Simulation summary

When BaCuAsS3 (space group Pbam) is calculated with DFT (r2SCAN), the distance between the nearest arsenic and sulfur atoms is 2.26 Å, the distance between the nearest copper and sulfur atoms is 2.34 Å and the distance between the nearest barium and sulfur atoms is 3.08 Å.

We ran r2SCAN+rVV10 on SiNCl (space group Pca2_1) and found that its distance between the nearest silicon and nitrogen atoms is 1.72 Å and its distance between the nearest silicon and chlorine atoms is 2.03 Å.

When YMg4Cu2 (space group P4_2/mnm) is calculated with DFT (r2SCAN), the distance between the nearest magnesium and copper atoms is 2.70 Å and the distance between the nearest yttrium and copper atoms is 2.94 Å.

When CsRb2MnO4 (space group I-42m) is calculated with r2SCAN+U, the distance between the nearest manganese and oxygen atoms is 1.70 Å, the distance between the nearest rubidium and oxygen atoms is 2.74 Å and the distance between the nearest cesium and oxygen atoms is 3.18 Å.

We ran DFT (r2SCAN) on CaCoNiP2 (space group I-4m2) and found that its distance between the nearest cobalt and phosphorus atoms is 2.26 Å, its distance between the nearest nickel and phosphorus atoms is 2.26 Å and its distance between the nearest calcium and phosphorus atoms is 2.97 Å.

We ran DFT (r2SCAN) on NaSrP3O9 (space group P-1) and found that its distance between the nearest phosphorus and oxygen atoms is 1.48 Å, its distance between the nearest sodium and oxygen atoms is 2.26 Å and its distance between the nearest strontium and oxygen atoms is 2.46 Å.

We ran r2SCAN+rVV10 on TlCaTmBr6 (space group P-31c) and found that its distance between the nearest thulium and bromine atoms is 2.75 Å, its distance between the nearest calcium and bromine atoms is 2.88 Å and its distance between the nearest thallium and bromine atoms is 3.27 Å.

We ran DFT (r2SCAN) on KCu4F8 (space group C2/m) and found that its distance between the nearest copper and fluorine atoms is 1.95 Å and its distance between the nearest potassium and fluorine atoms is 2.72 Å.

We ran r2SCAN+rVV10 on Ba2GeSb2 (space group P2_1/c) and found that its closest Ge–Ge contact distance is 2.44 Å, its distance between the nearest germanium and antimony atoms is 2.60 Å and its distance between the nearest barium and antimony atoms is 3.47 Å.

We ran DFT (r2SCAN) on Pd2CuGa6 (space group P-3m1) and found that its distance between the nearest copper and gallium atoms is 2.49 Å and its distance between the nearest palladium and gallium atoms is 2.53 Å.

We ran r2SCAN+rVV10 on BaSr2AgCl8 (space group P-1) and found that its distance between the nearest silver and chlorine atoms is 2.44 Å, its distance between the nearest strontium and chlorine atoms is 2.88 Å and its distance between the nearest barium and chlorine atoms is 3.01 Å.

When Sr2GaSnBi (space group Pmmn) is calculated with r2SCAN+rVV10, the distance between the nearest gallium and tin atoms is 2.69 Å, the distance between the nearest gallium and bismuth atoms is 2.73 Å and the distance between the nearest strontium and bismuth atoms is 3.41 Å.

We ran r2SCAN+rVV10 on ZrSe2Br2 (space group C2/m) and found that its closest Se–Se contact distance is 2.33 Å and its distance between the nearest zirconium and bromine atoms is 2.71 Å.

When Si3O2Cl8 (space group Pnma) is calculated with r2SCAN+rVV10, the distance between the nearest silicon and oxygen atoms is 1.61 Å and the distance between the nearest silicon and chlorine atoms is 2.01 Å.

We ran DFT (r2SCAN) on WPd3Cu2 (space group P4/mmm) and found that its distance between the nearest palladium and copper atoms is 2.59 Å and its distance between the nearest tungsten and palladium atoms is 2.75 Å.

When C3H11AlOSi (space group C2/c) is calculated with r2SCAN+rVV10, the distance between the nearest hydrogen and carbon atoms is 1.09 Å, the distance between the nearest aluminum and hydrogen atoms is 1.59 Å and the distance between the nearest silicon and oxygen atoms is 1.68 Å.